DFT (LDA) run on Pb2ZrTiO6 in Amm2 (remark: doubtful) finished: electron effective mass = 0.94 electron masses
PET-OMat-S (machine-learned potential) run on B31 NiSi(001), 11.2 Å film finished: surface energy = 1.81 J/m²
GLLB-SC run on Zr₂GeSi₃N₈ in #160 (remark: doubtful) finished: hole mass (harmonic mean over directions) = 0.695 m_e
DFT (PBEsol) run on GeSb₂Se₄(112̄0) in #166, 9.7 Å film finished: mean distance to the nearest neighbour = 2.543 Å, distance between the film's outermost nuclei = 8.351 Å, shortest distance between two atoms = 2.339 Å
DFT (PBE) run on titanium tantalum aluminum carbide (TiTaAlC) in #164, (112̄0) surface, 4.6 Å film finished: work function = 3.78 eV
PBE+D3 run on indium telluride (InTe) in #194, 2D form, 2 layers finished: ionization energy = 5.07 eV
DFT (PBE) run on lanthanum hydride (LaH₃) in #225, (110) surface, 9.7 Å film finished: ionization energy = 2.27 eV
DFT (PBEsol) run on ordered Ga₀.₂Al₀.₈Sb in #44 finished: formation energy = -0.13 eV per atom
DFT (r2SCAN) run on TaPtS3Te, sheet (remark: doubtful) finished: work function = 5.11 eV
GFN1-xTB (tight binding) run on Si₇C in #215, N(Si) defect (next to 1 C), 1 in 28 finished: density of states within about 0.4 eV of the Fermi level = 0.214 states/eV per atom
AM05 run on Be₂Ge₂As₃P in #6 finished: density of states within about 0.4 eV of the Fermi level = 0.051 states/eV per atom
DFT (PBE) run on zirconium titanium nitride (ZrTi₂N₃) in #164, Ti(Zr)× defect, 24-atom cell finished: density of states within about 0.4 eV of the Fermi level = 0.415 states/eV per atom